Calculated properties

When a C atom (in C10H23MoN3; bonded to 3 H and C; one of 6 alike) of the adsorbed product of the step O-Mo(NtBu)2(NMe2)* + O → O-Mo(NtBu)2(NMeCH2)* + OH (earlier: Mo(NtBu)2(NMe2)2 binds at O-H and loses NMe2 as HNMe2) on α-cristobalite SiO2(101) with 4.9 single silanols per nm² (coverage 0.61 per nm²) is calculated with HSE06 ΔSCF on r²SCAN+rVV10 geometries (remark: its lab check passed, but had no case like this; the product may have lower forms), the C 1s core ionization energy (relative to the vacuum level of the surface with no adsorbate, calibrated using one experimental peak) is 289.93 eV.